How well do first-principles methods describe tetragonal Ni3P?

Lattice constant c
- calculated, r²SCANh: 4.314 Å
- calculated, HSE06: 4.292 Å
- calculated, PBE0: 4.315 Å
- calculated, BEEF-vdW: 4.403 Å
- calculated, r²SCAN+rVV10: 4.316 Å
- calculated, OFR2: 4.326 Å
- calculated, r2SCAN: 4.325 Å
- calculated, PBE+D3: 4.332 Å
- calculated, r²SCAN+D4: 4.315 Å
- calculated, PBE: 4.382 Å
- calculated, LDA: 4.276 Å
- calculated, PBEsol: 4.319 Å
- calculated, optB86b-vdW: 4.351 Å
- calculated, HSEsol: 4.243 Å
- lab: 4.391 Å (Ni3P type, XRD)
- lab: 4.39 Å (Cr3P type)
- lab: 4.386 Å (tI32)
- lab: 4.4 Å (Fe3P type)

Lattice constant a
- calculated, r²SCAN-L: 8.939 Å
- calculated, PBEsol: 8.836 Å
- calculated, PBE+U: 9.081 Å
- calculated, r2SCAN: 8.868 Å
- calculated, B3LYP: 8.994 Å
- calculated, r²SCAN+rVV10: 8.84 Å
- calculated, OFR2: 8.861 Å
- calculated, vdW-DF2: 9.225 Å
- calculated, optB88-vdW: 8.984 Å
- calculated, PBE: 8.958 Å
- calculated, PBE0: 8.837 Å
- calculated, HSE06: 8.975 Å
- calculated, LDA: 8.756 Å
- calculated, optB86b-vdW: 8.914 Å
- lab: 8.954 Å (tI32)
- lab: 8.94 Å (Fe3P type)
- lab: 8.957 Å (Ni3P type, 298 K, powder XRD)
- lab: 8.953 Å (Ni3P type, XRD)

Density
- calculated, PBE: 7.82 g/cm³
- calculated, r2SCAN: 8.08 g/cm³
- lab: 7.9 g/cm³ (pycnometry)
- lab: 7.833 g/cm³ (x-ray)